First-principles data

When a surface Zr atom (bonded to 6 O, and to N of the adsorbate; 1.5 Å below the adsorbate-free surface's top heavy atom) beside intact adsorbed SiMe3(NMe2) on ($\bar{1}$11)-oriented monoclinic ZrO$_2$ after surface hydroxylation (4.5 × 10¹⁴ OH/cm² in bridging sites) (coverage 0.75 per nm²) is calculated with r2SCAN+rVV10 (remark: a bond of the surface opens), the distance from Zr to its nearest bonded O neighbour is 2.04 angstrom, the longest Zr–O bond length is 2.35 angstrom and the zirconium–nitrogen bond distance to the adsorbate is 2.65 angstrom.